Crystal & Space group & Method & Energy of mixing from Rb4CdP2 and K4CdP2 in the R-3m structure [meV/atom] \\
\hline
K2Rb2CdP2 & R3m, rhombohedral & SCAN+rVV10 & 6.917 \\